Calculated properties

Within GGA-PBEsol, monoclinic Ba4NP (P2/m) (remark: doubtful) is found to have an electron-phonon coupling strength λ of 0.378 and an electron mean free path at room temperature of 3.975 nm. Within r²SCAN, cubic ordered Hf0.75Zr0.25C (Pm-3m) is found to have an electron-phonon coupling strength λ of 0.191 and an electron mean free path at room temperature of 22.34 nm.